Computed values

crystal, space group, case, method, remark, result
baddeleyite-type HfO2, -, "sulfur-on-oxygen substitution adjacent to a tin-on-hafnium substitution (S_{O}–Sn_{Hf}), charge 0, on the O site with 3 Hf at 2.04 to 2.14 Å", r2SCAN, -, "⟨q_Bader⟩ over 2 O atoms at 3.8 Å from the defect centre -1.29 e; O Bader charge (one atom, 4.8 Å from the defect center) -1.29 e; O Bader charge (one atom, 4.9 Å from the defect center) -1.35 e; O Bader charge (one atom, 5.0 Å from the defect center) -1.30 e; O Bader charge (one atom, 5.3 Å from the defect center) -1.34 e"
zinc-blende SiGe, F-43m, "Ag on Si's site, an ordered alloy, charge +1, spin 1, about Cs symmetry, nucleus: Ge with 3 Si at 2.38 to 2.39 Å and 1 Ag at 2.52 Å, with the most spin", r²SCAN on HSE06 geometries, the isotropic part lacks core polarization, a_iso(⁷³Ge) -19.6 MHz; ⁷³Ge anisotropic hf coupling A_aniso (A∥ = A_iso + 2A_aniso) -7.32 MHz
single H atom inserted into amorphous Ta4N, -, "mean over cells, without zero-point energy", r2SCAN, not checked against measurements; for H in metallic glasses such barriers are mostly above the measured ones; a learned potential made the glass, activation energy for permeation per atom relative to H2 gas 0.11 eV; diffusion activation energy E_D 0.68 eV
"HfSi(210) surface step from HfI4* + H* to HfI3* + HI* (reaction on the Si-terminated slab, bulk cell b < c < a)", -, -, harmonic transition-state theory on rev-vdW-DF2, this method missed its lab check on barriers, "log10 k_fwd (s⁻¹ per site, unit coverages) at 200 °C -7.4; log10 k_fwd (s⁻¹ per site, unit coverages) at 300 °C -3.7; log10 k_fwd (s⁻¹ per site, unit coverages) at 400 °C -1.2; log10 of the reverse rate constant in s⁻¹ at 300 °C, per site at unit coverages 7.5"
a-In-Zn-O (cation ratio In:Zn = 2:1), -, "Zn atom (bonded to 4 O; 3.65 Å from the defect) (the lower in coupling of 2 such) at an O vacancy (charge +2; the missing O was bonded to 1 In and 3 Zn; nearest metals Zn at 1.9 Å, Zn at 2.3 Å, Zn at 2.4 Å, In at 2.5 Å and In at 3.3 Å)", LAK on r²SCAN geometries, "such values missed their lab check; a learned potential made the glass; the sign means little, as η is near 1", ⁶⁷Zn quadrupolar coupling constant C_Q 14.5 MHz
gas-phase ion-pair formation e⁻ + BH(tBu)2 → BH(tBu)⁺ (rearranged) + tBu⁻ + e⁻, -, -, r²SCAN-D4//ωB97X-D3(BJ), not checked against measurements, thermochemical threshold E_th(0 K) 9.51 eV
near-interface interstitial H atom in the pseudomorphic In0.5Ga0.5P-on-GaAs(001) stack, -, "7.1 Å into the GaAs from interface 1, bonded to 1 As + 1 Ga at charge +1, bonded to 1 Ga at charge -1", HSE06, one site in one model; this method missed its lab check, effective correlation energy U for defect charge q = 0 -0.86 eV
w-AlN, -, "silicon-on-aluminum substitution adjacent to a nitrogen vacancy (Si_{Al}–V_{N}), charge +1, spin 1/2, about Cs symmetry, nucleus: Al with 4 N at 1.88 to 1.90 Å, 6.3 Å from the atom with the most spin, mean of 2 alike", DD-PBE0 on HSE06 geometries, -, quadrupole coupling constant C_Q(²⁷Al) 1.55 MHz; site spin magnetisation (Voronoi-cell integration) 0.005 electrons
"InGaZnO4 (amorphous, surface OH: 6.9 nm⁻²)", -, "band of the antisymmetric deformation of SiH3 bonded to O (mixed with the umbrella of SiH3 bonded to O; Si-O stretch of O bonded to Ga and Si; the higher in wavenumber of 2 such; one mode per cell) at the reacting site before the step O-SiH3* + H2O → O-SiH2(OH)* + H2 (earlier: SiH3(NiPr2) binds at O-H and loses NiPr2 as HNiPr2), 1.2 nm² cell", PBEsol, "not checked against measurements; one small patch, and a learned potential made the glass; rough, from few k-points", in-plane infrared intensity I_x + I_y per cell 190 km/mol
Pd substituting for one Mo atom 4.0 Å beneath the stepped Mo(321) surface, -, -, rev-vdW-DF2, -, z(Pd) − z(top atoms of clean surface) -3.96 angstrom; off-centre displacement of the palladium atom 0.06 angstrom; nearest-neighbor Pd–Mo distance 2.73 angstrom; Pd Bader charge -0.81 e; greatest distance moved by a host atom 0.09 angstrom
perovskite phase of NaTaO3, -, "(110) film at -2% biaxial strain, space group Pnma, pseudocubic axes a ≤ b", PBEsol, the same calculation in PBEsol on the r2SCAN+rVV10 structure missed its lab check, electronic dielectric constant along a 5.27; high-frequency dielectric constant along b 5.27; optical dielectric constant along the c axis 5.24
hexagonal La2O3, P-3m1, "manganese-on-lanthanum substitution (Mn_{La}), charge -1, spin 5/2, about C3v symmetry, nucleus: Mn with 4 O at 2.08 to 2.15 Å, part of the defect and with the most spin", r²SCAN on HSE06 geometries, not checked against measurements, C_Q(⁵⁵Mn) 45.1 MHz
amorphous oxide with a metal composition of In:Ga:Zn = 1:4:1, -, "Zn atom (with a share of the trapped electrons; neighbours O at 1.89, 1.95 and 2.09 Å; nearest metal In at 2.61 Å; 3.49 Å from the defect) at interstitial H (charge -1; as a hydroxyl; nearest metals Ga at 2.3 Å, Ga at 2.5 Å, Ga at 2.5 Å, Ga at 2.9 Å and In at 3.3 Å)", r²SCAN ΔSCF, "not checked against measurements; a learned potential made the glass; metals trap two of the electrons, and in HSE06 such forms are almost never as stable as charge +1; includes a lasting rearrangement of the glass; without the cell's charged background, about 0.2 eV higher per unit of positive charge", Zn 2p binding energy relative to the average for zinc in the defect-free film -0.36 eV
a-Ga-Zn-O (cation ratio Ga:Zn = 1:5), -, "Zn atom (bonded to 4 O at 1.92 to 2.07 Å) (the higher in coupling of 2 such), defect-free, quenched sample 5", r2SCAN, such values missed their lab check; a learned potential made the glass, ⁶⁷Zn quadrupolar coupling constant C_Q 32.0 MHz; EFG asymmetry parameter η 0.16
chromium at the coincidence-lattice interface of copper (111) with the tantalum-terminated (0001) face of WC-type TaN, -, "one solute atom per 0.66 nm², matched at 4:3 surface cells, rotated by 30°, TaN strained by -0.6% and -0.6%", RPBE, "not checked against measurements; an idealized interface, with no sites tried inside the TaN", "segregation energy at the most stable site, relative to a substitutional site in bulk Cu (negative = favorable segregation) -0.19 eV"
a shorted capacitor of wurtzite Ga0.67Sc0.33N (0001) between Ta(110) electrodes, -, "8 cation planes thick, ordered alloy with zigzag chains of the rarer cation, bcc Ta strained to fit the film, single domain, planes counted from the interface that the polarization points away from", r²SCAN+rVV10, not checked against measurements; the electrode is strained by up to 6.4%; an interface reacted, local density of states at the Fermi energy in cation plane 7 0.040 per eV per cation; local density of states at the Fermi energy in cation plane 8 0.14 per eV per cation
"SiO2 (amorphous, surface OH: 4.1 nm⁻²)", -, "band of the Ru-C stretch of CH bonded to two C and Ru (the lower in wavenumber of 2 such; one mode per cell) at the reacting site before the step O-H* + O-Ru(EtCp)* → (O)2Ru* + EtCpH (earlier: Ru(EtCp)(dmpd) binds at O-H and loses dmpd as Hdmpd; dmpd = 2,4-dimethylpentadienyl), 1.5 nm² cell", r²SCAN+rVV10, "not checked against measurements; one small patch, and a learned potential made the glass", "infrared intensity I_⊥ (per cell, field perpendicular to the surface plane) 0.2 km/mol"
an O vacancy near the interface of GeO2 on Ge(001), -, "1.9 Å into the amorphous GeO2 from interface 1, total charge 0, reaction: Ge-Ge + HF → Ge-F + H-Ge", r²SCAN + transition-state theory with a kT/h prefactor, one path at one site in one model; an end point may not be fully relaxed; not checked against measurements, log10 of the ZPE-corrected forward rate constant in s⁻¹ at 125 °C -7.4; log10 of the ZPE-corrected forward rate constant in s⁻¹ at 400 °C 1.1
bilayer of GaSe-type Ga2SSe (Se-Ga-Ga-S from the bottom) on ZrS2 in AbC BaaB stacking, -, "sites lettered from the bottom, anions in capitals, strained to a common lattice", rev-vdW-DF2, not checked against measurements, VBM energy with the top-side vacuum level set to zero -6.271 eV; conduction band edge E_c relative to the vacuum level on the upper side -5.721 eV
bare W(110), -, "band of the Ru-C stretch of C bonded to O, Ru and two W (mixed with the symmetric W-C stretch of C bonded to O, Ru and two W; the higher in wavenumber of 2 such; one mode per cell) at the reacting site after the step Ru(dmbd)(CO)3 → Ru(dmbd)(CO)2* + CO* (dmbd = 2,3-dimethylbutadiene), 1.1 nm² cell", r²SCAN+rVV10, the product may have lower forms, "mean length of the bonds involved in the stretch 1.945 angstrom; k_∥ (Cartesian, interatomic, along the bond) 9.7 eV/Å²; participation of the named motion in the band 24 %"
2-atom Sb cluster on Si(100)-(2×1):H with one H on each dimer atom, -, "lowest form found, unreacted with the surface", HSE06+D3(BJ)//r²SCAN+rVV10, the same calculation in r2SCAN+rVV10 missed its lab check; rests on an intact structure that is metastable against reacting with the surface, "binding energy per atom relative to isolated adatoms (positive = bound) 1.20 eV; detachment energy of one atom to an isolated adatom 2.40 eV; cohesive energy per atom of the adsorbed cluster, including its bonding to the surface, vs. free atoms (positive = bound) 1.65 eV"
hafnon (HfSiO4), -, "fluorine-on-oxygen substitution adjacent to a nitrogen-on-oxygen substitution (F_{O}–N_{O}), charge +1, spin 1/2, about Cs symmetry, nucleus: N with 1 Si at 1.74 Å and 2 Hf at 2.19 to 2.28 Å, part of the defect and with the most spin", HSE06, -, smallest-magnitude principal value of the ¹⁴N hyperfine tensor -15.1 MHz; ¹⁴N HFC principal value A_ii (second largest in magnitude) -16.5 MHz; A(¹⁴N) principal value (largest in magnitude) 101 MHz; core-polarization contribution to the ¹⁴N isotropic hyperfine coupling constant -38.9 MHz
bixbyite In2O3, Ia-3, "gallium-on-indium substitution adjacent to an oxygen interstitial (Ga_{In}–O_{i}), in its lowest form at each charge", DD-r²SCAN, not checked against measurements, "relaxation volume in charge state +1 with the Fermi level at the valence band maximum 1.1 Å³; V_rel (q = +1, E_F = CBM) 6.8 Å³"
the gas-phase ligand exchange Cu(acac)2 + Si2H6 → CuH(acac) + CH3C(O)CHC(CH3)OSiH2SiH3, -, acac: acetylacetonate, ωB97X-D3(BJ), -, "reaction entropy ΔS_r (298 K, 1 bar) 36.4 J/(mol K); ZPE correction to ΔH_rxn 1.2 kJ/mol"
reaction SiH3N(CH3)2* → SiH2N(CH3)2* + H* on Si-terminated PtSi(011) (axes b < a < c) precovered with 3.8 CH2CHCH2 per nm², -, 1.58 nm² cell, r²SCAN+rVV10//rev-vdW-DF2, the same calculation in rev-vdW-DF2 missed its lab check on clean surfaces' barriers, "forward barrier E_a,fwd, referenced to the adsorbed reactant 0.28 eV"
trigonal Te, P3121, Bi on Te's site, r²SCAN+rVV10 with HSE06 band edges + a hydrogenic model with r²SCAN's band mass, "an unsure finite-size correction; spin-orbit coupling matters here, and is left out; this method missed its lab check", acceptor ionization energy (-1/0) 0.00 eV; (-1/0) thermodynamic transition level below the conduction band edge 0.61 eV
polar orthorhombic (Pca21) HfO2 with Gd on 6.25% of the cation sites and compensating vacancies on 1.56% of the O sites, -, "(001) film at +2% biaxial strain, one quasi-random Hf30Gd2O63 cell, uniform polarization reversal through the tetragonal structure", HSE06 on r²SCAN+rVV10 geometries, the tetragonal structure is distorted; 4f levels left out, calculated VBM–CBM gap (at the transition state) 5.40 eV
"ZnO:Li,Al (8.33 and 8.33 cat%, respectively), layered hexagonal structure with the layers fixed flat", -, "stress-free, one quasi-random Zn40Li4Al4O48 cell", r²SCAN+rVV10, -, average Bader charge per Zn atom 1.31 e; average Bader charge per Li atom 0.90 e; average Bader charge per Al atom 2.58 e; average Bader charge per O atom -1.38 e
rutile TiO2 supercell (16 formula units) with 2 Sc and 1 W substituting for Ti atoms, -, "lowest arrangement found, stress-free, space group Cm, the ideal rutile cell's axes a ≤ b, single domain at 0 K and fixed strain", PBEsol, the same calculation in r2SCAN+rVV10 missed its lab check; the rutile cell can't hold a distortion that may lower it; functionals disagree on how polar it is; undoped rutile TiO2 comes out much too soft, "secant permittivity along b between ±1 MV/cm 204; polarisation response to a 1 MV/cm field along b, in the less polarisable sense 17.23 μC cm⁻²; energy storage density at 1 MV/cm along b, in the stiffer direction 7.59 J/cm³; b-axis polarisation at 1 MV/cm relative to zero field (softer sense) 18.66 μC cm⁻²; stored energy density U under an electric field of 1 MV/cm in the more polarizable sense along b 8.65 J/cm³"
clean Al(111), -, "reaction C5H5* + H* → CpH (ligand's removal by adsorbed hydrogen; following CpH → C5H5* + H*), 1.10 nm² cell", RPBE//r²SCAN+rVV10, not checked against measurements, activation energy E_a 0.65 eV; activation energy of the reverse reaction starting from the adsorbed products 0.98 eV; overall energy barrier including desorption (largest rise from any state to a later one) 0.65 eV
TiAl, P4/mmm, "L10 structure, in hydrostatic tension", r2SCAN, "not checked against measurements; run without spin, though a magnetic state lies lower at the highest stress", theoretical strength in hydrostatic tension at the first true-stress peak 21.6 GPa; average engineering linear strain at the stress maximum 16 %; ideal strength normalized by the triaxial modulus 3B 0.060
reactant complex of the gas-phase addition W((CH3)3CN)2(N(CH3)2)2 + SiH2Cl2 → W(SiH2ClNC(CH3)3)((CH3)3CN)(N(CH3)2)2Cl, -, singlet, ωB97X-D3(BJ), -, entropy change from the isolated reactants at 298 K and 1 bar -209.5 J/(mol K); r(N–Si) for the extra bond linking the two reactants 2.02 angstrom; Mayer bond index of the additional N–Si bond joining the two reactants 0.60; net charge of the first reactant fragment from Hirshfeld population analysis 0.24 e